First-principles data

PBEsol gives CoAu2Cu3Sn6 (P3m1) a DOS within ~0.4 eV of EF of 0.440 states/eV per atom.
rev-vdW-DF2 gives a Nb atom occupying a Ti lattice site (Nb_Ti) (site 3 of 3) in trigonal ordered Hf0.5Ti1.5AlC (P3m1, no. 156) (1 out of 12) a DOS within ~0.4 eV of EF of 0.380 states/eV per atom.
r2SCAN predicts that a neutral C monovacancy (V_C) (next to 3 Si) in triclinic Sn2Si4C3Ge3 (P1, no. 1) (simulation box of 24 atoms) has an average displacement of first-nearest-neighbor atoms away from the defect site of -0.379 Å and a maximum change in position of a host atom of 1.643 Å.
HSE06 predicts that a Se atom occupying a Cl lattice site (Se_Cl) in rhombohedral Ba2AuO2Cl (R-3m, no. 166) (1 out of 7) (remark: doubtful: it includes the strain energy of another functional's geometry) has an energy of substitution of 3.28 eV.
PBEsol predicts that monoclinic Ti2HgBr4 (C2/m, no. 12) has a lattice parameter a of 19.18 Å, a unit cell dimension b of 3.347 Å, a c of 6.096 Å, a calculated density of 5.229 g/cc, a mean nearest-neighbor separation of 2.678 Å and a conventional unit-cell parameter β of 90.45 degrees.
MS-B86bl gives a Zr atom occupying a Ti lattice site (Zr_Ti) (8-fold site) in hexagonal Ti5Si3O (P63/mcm, no. 193) (doped with 10% zirconium) a DOS within ~0.4 eV of EF of 0.524 states/eV per atom.
N12 predicts that a Sb atom occupying a Te lattice site (Sb_Te) in tetragonal Ca4BiTe2Br (I4/mmm, no. 139) (1 out of 10) (remark: doubtful) has a net magnetic moment of the simulation cell (spin only) of 0.167 Bohr magnetons and a maximum spin magnetic moment on a single atom of 0.016 Bohr magnetons.
HSE06 predicts that a Ba atom occupying a Rb lattice site (Ba_Rb) in tetragonal CsRbOsO4 (I-4, no. 82) (1 out of 4) has a computed widest DOS gap near the Fermi level EF of 2.248 eV, a computed HOMO-LUMO gap of 0.141 eV, a net magnetic moment of the simulation cell (spin only) of 1 Bohr magnetons and a maximum spin magnetic moment on a single atom of 0.173 Bohr magnetons.
r2SCAN gives the neutral O interstitial (O_i) in trigonal PbCo2F6 (P-31m, no. 162) (simulation box of 27 atoms) a maximum change in position of a host atom of 3.365 Å.
HISS predicts that the (100) surface of Mg2Zn3S5 (Imm2) (5.8 Å film) has an electron affinity of 2.80 eV.
rVV10 gives Sb substituting for S (site 3 of 8) in NbSn3S8 (P3m1) (1 in 24) (remark: doubtful: the cells may differ in a second way, such as a distortion that only some of them made, so their differences needn't come from the stated change) an energy of substitution of 2.06 eV.
optB86b-vdW predicts that the tetragonal ordered W0.5Mo0.5Si(110) surface (P4mm, no. 99) (6.7 Å thick film) has a computed energy gap of 0.00 eV.
PBEsol+DMFT predicts that WRu2Zn (Fm-3m) has a largest long-lived d-shell local moment in the paramagnetic state of 0.000 Bohr magnetons, a max. d-shell μ_inst of 1.463 Bohr magnetons and a quasiparticle mass enhancement of 1.067.
PBEsol predicts that orthorhombic MnFe3Co (Cmmm, no. 65) has a longitudinal wave speed cL in a polycrystal of 6.590 km s⁻¹, a polycrystalline transverse sound velocity of 3.534 km s⁻¹ and a θD from elastic constants of 530.8 K.
PBEsol predicts that a Cd atom occupying a Sc lattice site (Cd_Sc) (next to 12 Co, 1 Sc and 3 Zr) in rhombohedral Sc3ZrCo8 (R3m, no. 160) (1 out of 9) has an energy of substitution of 1.38 eV.
PET-OMat-S (machine-learned potential) gives the monoclinic SrTlO2Br(001) surface (P21/m, no. 11) (16.4 Å thick film) a γ_surf of 0.42 J/m².